Task: estimate the r2SCAN meta-GGA result for the point defect V(Se)× in BiIrSe in P213, No. 198.
Answer: change of the net moment by a vacancy 0.00 μB

Task: estimate the the study of adsorption in HSE06+D4 (starting from r²SCAN+rVV10's structures) result for the (100) surface plane of Ga2Te5 in I4/m, No. 87.
Answer: adsorption energy of CO by HSE06+D4 -0.25 eV

Task: estimate the r2SCAN meta-GGA result for the (110) surface plane of Mg2AgGa3 in Cmcm, No. 63.
Answer: surface energy 0.56 J/m2

Task: estimate the the study of adsorption in HSE06+D4 (starting from r²SCAN's structures) result for the (010) surface plane of Ba2BeP2 in Ibam, No. 72.
Answer: adsorption energy of O by HSE06+D4 -0.11 eV, adsorption energy of S by HSE06+D4 -1.68 eV and adsorption energy of O less that of S by HSE06+D4 1.57 eV

Task: estimate the r²SCAN+U result for Lu7HfW8O32 in P1, No. 1 (remark: the magnetic order is undecided).
Answer: largest atomic moment 0.84 μB and magnetisation 0.19 T

Task: estimate the r2SCAN meta-GGA result for BeIn2SiN4 in I-4.
Answer: bulk modulus 180 GPa

Q: What does r2SCAN meta-GGA give for BaSrLaBiO6 in P-1, No. 2?
A: The volume is 16.5 Å³/atom.

Q: What does HSE06 hybrid DFT give for BiTeO4 in Cc, No. 9?
A: The calculated band gap is 3.82 eV.

Q: What does r2SCAN meta-GGA give for Cu31Ag9 in P1?
A: The bulk modulus is 143 GPa.

Q: What does r2SCAN meta-GGA give for Pd8Au2Hg in C2/m, No. 12 (remark: the magnetic order is undecided)?
A: The largest atomic moment is 0.11 μB, the magnetisation is 0.05 T, the size of the spin polarisation at Fermi level is 27 % and the lead of parallel spins over the best other order is 0.0 meV per magnetic atom.

Task: estimate the an optimally tuned hybrid (PBE-based, with a spin-orbit correction) result for Ga2Te3 in Cc.
Answer: calculated excess of the least direct gap over the band gap, by the optimally tuned hybrid 0.21 eV

Task: estimate the HSE06 with spin-orbit coupling where it matters, at 300 K result for low-pressure Mg3BN3.
Answer: density-of-states mass of the electrons in HSE06 0.36 mₑ